At the rigid-ion Morse (force field) level, tetragonal Sr4Ti3O10 (space group I4/mmm, no. 139) (-0.8% biaxial strain in the (110) plane) shows a strain energy per atom of 1.607 meV atom⁻¹ and a ⟨σ_∥⟩ (tension positive) of -2.544 GPa.